Calculated properties

At the vdW-DF3-opt1 level, PbBaBr (R-3m) shows a C44 of 20.27 GPa and a Poisson's ratio ν<sub>H</sub> in the Hill approximation of 0.325.